Computed values

Task: estimate the transition-state theory on CCSD(T)//PBE0-D3(BJ) result for the gas-phase reaction SiMe3(NEt2) + HF → SiMe2F(NEt2) + CH4 (remark: not checked against measurements; the barrier from the reactants' complex may be much higher).
Answer: common logarithm of the pseudo-unimolecular rate constant in s⁻¹ at 200 °C with the co-reactant at 100 Pa -14.0, common logarithm of the pseudo-unimolecular rate constant in s⁻¹ at 300 °C with the co-reactant at 100 Pa -11.2 and common logarithm of the pseudo-unimolecular rate constant in s⁻¹ at 400 °C with the co-reactant at 100 Pa -9.2

Task: estimate the transition-state theory on PBE0-D3(BJ) result for the gas-phase reaction In(NMe2)3 + H2O → In(NMe2)2(OH) + HNMe2 (remark: not checked against measurements; the saddle lies below the separated products; the reactants first form a complex; the barrier from the reactants' complex may be much higher; at the collision or kT/h limit).
Answer: common logarithm of the pseudo-unimolecular rate constant in s⁻¹ at 200 °C with the co-reactant at 100 Pa 7.0

Task: estimate the transition-state theory on CCSD(T)//PBE0-D3(BJ) result for the gas-phase reaction InCp + H2O → In(OH) + CpH (remark: not checked against measurements; the barrier from the reactants' complex may be much higher).
Answer: common logarithm of the pseudo-unimolecular rate constant in s⁻¹ at 200 °C with the co-reactant at 100 Pa -4.9, common logarithm of the pseudo-unimolecular rate constant in s⁻¹ at 300 °C with the co-reactant at 100 Pa -3.5 and common logarithm of the pseudo-unimolecular rate constant in s⁻¹ at 400 °C with the co-reactant at 100 Pa -2.4

Q: What does transition-state theory on r2SCAN-D4//PBE0-D3(BJ) give for the gas-phase reaction Ir(EtCp)(C2H4)2 + NH3 → Ir(NH2)(C2H4)2 + EtCpH (remark: not checked against measurements; the saddle lies below the separated products; the barrier from the reactants' complex may be much higher)?
A: The common logarithm of the pseudo-unimolecular rate constant in s⁻¹ at 200 °C with the co-reactant at 100 Pa is -13.6, the common logarithm of the pseudo-unimolecular rate constant in s⁻¹ at 300 °C with the co-reactant at 100 Pa is -10.9 and the common logarithm of the pseudo-unimolecular rate constant in s⁻¹ at 400 °C with the co-reactant at 100 Pa is -9.1.

Q: What does transition-state theory on ωB97M(2)//PBE0-D3(BJ) give for the gas-phase reaction NbMe5 + NH3 → NbMe4(NH2) + CH4 (remark: not checked against measurements; the barrier from the reactants' complex may be much higher)?
A: The common logarithm of the pseudo-unimolecular rate constant in s⁻¹ at 200 °C with the co-reactant at 100 Pa is -3.2, the common logarithm of the pseudo-unimolecular rate constant in s⁻¹ at 300 °C with the co-reactant at 100 Pa is -2.3 and the common logarithm of the pseudo-unimolecular rate constant in s⁻¹ at 400 °C with the co-reactant at 100 Pa is -1.6.

Q: What does transition-state theory on ωB97M-V//PBE0-D3(BJ) give for the gas-phase reaction TiF4 + H2S → TiF3(SH) + HF (remark: not checked against measurements; the saddle lies below the separated products; the barrier from the reactants' complex may be much higher)?
A: The common logarithm of the pseudo-unimolecular rate constant in s⁻¹ at 200 °C with the co-reactant at 100 Pa is -6.3, the common logarithm of the pseudo-unimolecular rate constant in s⁻¹ at 300 °C with the co-reactant at 100 Pa is -4.6 and the common logarithm of the pseudo-unimolecular rate constant in s⁻¹ at 400 °C with the co-reactant at 100 Pa is -3.4.

Task: estimate the transition-state theory on r2SCAN-D4//PBE0-D3(BJ) result for the gas-phase reaction TaBr5 + NH3 → TaBr4(NH2) + HBr (remark: not checked against measurements; the barrier from the reactants' complex may be much higher).
Answer: common logarithm of the pseudo-unimolecular rate constant in s⁻¹ at 200 °C with the co-reactant at 100 Pa -0.3, common logarithm of the pseudo-unimolecular rate constant in s⁻¹ at 300 °C with the co-reactant at 100 Pa 0.2 and common logarithm of the pseudo-unimolecular rate constant in s⁻¹ at 400 °C with the co-reactant at 100 Pa 0.5

Task: estimate the transition-state theory on ωB97M(2)//PBE0-D3(BJ) result for the gas-phase reaction GeMe4 + H2O → GeMe3(OH) + CH4 (remark: not checked against measurements; the barrier from the reactants' complex may be much higher).
Answer: common logarithm of the pseudo-unimolecular rate constant in s⁻¹ at 200 °C with the co-reactant at 100 Pa -20.3, common logarithm of the pseudo-unimolecular rate constant in s⁻¹ at 300 °C with the co-reactant at 100 Pa -16.1 and common logarithm of the pseudo-unimolecular rate constant in s⁻¹ at 400 °C with the co-reactant at 100 Pa -13.2

Task: estimate the transition-state theory on r2SCAN-D4//PBE0-D3(BJ) result for the gas-phase reaction InMe2Cl + H2O → InMeCl(OH) + CH4 (remark: not checked against measurements; the barrier from the reactants' complex may be much higher).
Answer: common logarithm of the pseudo-unimolecular rate constant in s⁻¹ at 200 °C with the co-reactant at 100 Pa -1.6, common logarithm of the pseudo-unimolecular rate constant in s⁻¹ at 300 °C with the co-reactant at 100 Pa -0.7 and common logarithm of the pseudo-unimolecular rate constant in s⁻¹ at 400 °C with the co-reactant at 100 Pa -0.2

Task: estimate the transition-state theory on PBE0-D3(BJ) result for the gas-phase reaction TaI5 + HF → TaFI4 + HI (remark: not checked against measurements; the barrier from the reactants' complex may be much higher).
Answer: common logarithm of the pseudo-unimolecular rate constant in s⁻¹ at 200 °C with the co-reactant at 100 Pa 1.9, common logarithm of the pseudo-unimolecular rate constant in s⁻¹ at 300 °C with the co-reactant at 100 Pa 2.1 and common logarithm of the pseudo-unimolecular rate constant in s⁻¹ at 400 °C with the co-reactant at 100 Pa 2.2

Task: estimate the transition-state theory on ωB97M(2)//PBE0-D3(BJ) result for the gas-phase reaction Ti(OtBu)4 + H2 → TiH(OtBu)3 + tBuOH (remark: not checked against measurements).
Answer: common logarithm of the pseudo-unimolecular rate constant in s⁻¹ at 200 °C with the co-reactant at 100 Pa -13.5, common logarithm of the pseudo-unimolecular rate constant in s⁻¹ at 300 °C with the co-reactant at 100 Pa -10.6 and common logarithm of the pseudo-unimolecular rate constant in s⁻¹ at 400 °C with the co-reactant at 100 Pa -8.5

Task: estimate the transition-state theory on CCSD(T)//PBE0-D3(BJ) result for the gas-phase reaction WH6 + H2O → WH5(OH) + H2 (remark: not checked against measurements; the reactants first form a complex; the barrier from the reactants' complex may be much higher).
Answer: common logarithm of the pseudo-unimolecular rate constant in s⁻¹ at 200 °C with the co-reactant at 100 Pa 5.7, common logarithm of the pseudo-unimolecular rate constant in s⁻¹ at 300 °C with the co-reactant at 100 Pa 5.3 and common logarithm of the pseudo-unimolecular rate constant in s⁻¹ at 400 °C with the co-reactant at 100 Pa 5.1

Q: What does transition-state theory on ωB97M-V//PBE0-D3(BJ) give for the gas-phase reaction AlMeCl2 + HF → AlMeFCl + HCl (remark: not checked against measurements; the saddle lies below the separated products; the reactants first form a complex; the barrier from the reactants' complex may be much higher)?
A: The common logarithm of the pseudo-unimolecular rate constant in s⁻¹ at 300 °C with the co-reactant at 100 Pa is 6.3 and the common logarithm of the pseudo-unimolecular rate constant in s⁻¹ at 400 °C with the co-reactant at 100 Pa is 5.8.

Q: What does transition-state theory on PBE0-D3(BJ) give for the gas-phase reaction SiH2(NEt2)2 + NH3 → SiH2(NH2)(NEt2) + HNEt2 (remark: not checked against measurements; the barrier from the reactants' complex may be much higher)?
A: The common logarithm of the pseudo-unimolecular rate constant in s⁻¹ at 200 °C with the co-reactant at 100 Pa is -9.9, the common logarithm of the pseudo-unimolecular rate constant in s⁻¹ at 300 °C with the co-reactant at 100 Pa is -7.8 and the common logarithm of the pseudo-unimolecular rate constant in s⁻¹ at 400 °C with the co-reactant at 100 Pa is -6.4.

Task: estimate the transition-state theory on CCSD(T)//PBE0-D3(BJ) result for the gas-phase reaction SeBr2 + H2O → SeBr(OH) + HBr (remark: not checked against measurements; the barrier from the reactants' complex may be much higher).
Answer: common logarithm of the pseudo-unimolecular rate constant in s⁻¹ at 200 °C with the co-reactant at 100 Pa -8.8, common logarithm of the pseudo-unimolecular rate constant in s⁻¹ at 300 °C with the co-reactant at 100 Pa -6.8 and common logarithm of the pseudo-unimolecular rate constant in s⁻¹ at 400 °C with the co-reactant at 100 Pa -5.4

Task: estimate the transition-state theory on r2SCAN-D4//PBE0-D3(BJ) result for the gas-phase reaction MoCl5 + NH3 → MoCl4(NH2) + HCl (remark: not checked against measurements; the barrier from the reactants' complex may be much higher).
Answer: common logarithm of the pseudo-unimolecular rate constant in s⁻¹ at 200 °C with the co-reactant at 100 Pa 0.7, common logarithm of the pseudo-unimolecular rate constant in s⁻¹ at 300 °C with the co-reactant at 100 Pa 1.0 and common logarithm of the pseudo-unimolecular rate constant in s⁻¹ at 400 °C with the co-reactant at 100 Pa 1.2

Task: estimate the transition-state theory on CCSD(T)//PBE0-D3(BJ) result for the gas-phase reaction HfEt4 + H2O → HfEt3(OH) + C2H6 (remark: not checked against measurements; the reactants first form a complex; the barrier from the reactants' complex may be much higher).
Answer: common logarithm of the pseudo-unimolecular rate constant in s⁻¹ at 200 °C with the co-reactant at 100 Pa 3.3, common logarithm of the pseudo-unimolecular rate constant in s⁻¹ at 300 °C with the co-reactant at 100 Pa 3.0 and common logarithm of the pseudo-unimolecular rate constant in s⁻¹ at 400 °C with the co-reactant at 100 Pa 2.8

Task: estimate the transition-state theory on PBE0-D3(BJ) result for the gas-phase reaction Hf(OMe)4 + HF → HfF(OMe)3 + MeOH (remark: not checked against measurements; the reactants first form a complex; the barrier from the reactants' complex may be much higher; at the collision or kT/h limit).
Answer: common logarithm of the pseudo-unimolecular rate constant in s⁻¹ at 300 °C with the co-reactant at 100 Pa 6.9

Task: estimate the transition-state theory on r2SCAN-D4//PBE0-D3(BJ) result for the gas-phase reaction Mg(EtCp)2 + HF → Mg(EtCp)F + EtCpH (remark: not checked against measurements; the saddle lies below the separated products; the reactants first form a complex; the barrier from the reactants' complex may be much higher; at the collision or kT/h limit).
Answer: common logarithm of the pseudo-unimolecular rate constant in s⁻¹ at 200 °C with the co-reactant at 100 Pa 6.9 and common logarithm of the pseudo-unimolecular rate constant in s⁻¹ at 300 °C with the co-reactant at 100 Pa 6.9

Q: What does transition-state theory on ωB97M-V//PBE0-D3(BJ) give for the gas-phase reaction ScCp3 + NH3 → ScCp2(NH2) + CpH (remark: not checked against measurements; the barrier from the reactants' complex may be much higher)?
A: The common logarithm of the pseudo-unimolecular rate constant in s⁻¹ at 200 °C with the co-reactant at 100 Pa is -0.8, the common logarithm of the pseudo-unimolecular rate constant in s⁻¹ at 300 °C with the co-reactant at 100 Pa is -0.2 and the common logarithm of the pseudo-unimolecular rate constant in s⁻¹ at 400 °C with the co-reactant at 100 Pa is 0.3.

Q: What does transition-state theory on PBE0-D3(BJ) give for the gas-phase reaction RuCp(dmpd) + H2 → RuCpH + Hdmpd (dmpd: 2,4-dimethylpentadienyl) (remark: not checked against measurements; the saddle lies below the separated products; oxidative addition wasn't searched)?
A: The common logarithm of the pseudo-unimolecular rate constant in s⁻¹ at 200 °C with the co-reactant at 100 Pa is -18.2, the common logarithm of the pseudo-unimolecular rate constant in s⁻¹ at 300 °C with the co-reactant at 100 Pa is -13.0 and the common logarithm of the pseudo-unimolecular rate constant in s⁻¹ at 400 °C with the co-reactant at 100 Pa is -9.4.

Task: estimate the transition-state theory on ωB97M(2)//PBE0-D3(BJ) result for the gas-phase reaction BF3 + H2O → BF2(OH) + HF (remark: not checked against measurements; the barrier from the reactants' complex may be much higher).
Answer: common logarithm of the pseudo-unimolecular rate constant in s⁻¹ at 200 °C with the co-reactant at 100 Pa -4.9, common logarithm of the pseudo-unimolecular rate constant in s⁻¹ at 300 °C with the co-reactant at 100 Pa -3.5 and common logarithm of the pseudo-unimolecular rate constant in s⁻¹ at 400 °C with the co-reactant at 100 Pa -2.5

Q: What does transition-state theory on r2SCAN-D4//PBE0-D3(BJ) give for the gas-phase reaction Al(Me-amd)3 + H2O → Al(OH)(Me-amd)2 + HMe-amd (Me-amd: N,N'-dimethylacetamidinato) (remark: not checked against measurements; the saddle lies below the separated products; the reactants first form a complex; the barrier from the reactants' complex may be much higher)?
A: The common logarithm of the pseudo-unimolecular rate constant in s⁻¹ at 200 °C with the co-reactant at 100 Pa is 3.9, the common logarithm of the pseudo-unimolecular rate constant in s⁻¹ at 300 °C with the co-reactant at 100 Pa is 3.4 and the common logarithm of the pseudo-unimolecular rate constant in s⁻¹ at 400 °C with the co-reactant at 100 Pa is 3.0.

Q: What does transition-state theory on ωB97M(2)//PBE0-D3(BJ) give for the gas-phase reaction PEt3 + H2O → PEt2(OH) + C2H6 (remark: not checked against measurements; the barrier from the reactants' complex may be much higher)?
A: The common logarithm of the pseudo-unimolecular rate constant in s⁻¹ at 200 °C with the co-reactant at 100 Pa is -31.8, the common logarithm of the pseudo-unimolecular rate constant in s⁻¹ at 300 °C with the co-reactant at 100 Pa is -25.8 and the common logarithm of the pseudo-unimolecular rate constant in s⁻¹ at 400 °C with the co-reactant at 100 Pa is -21.5.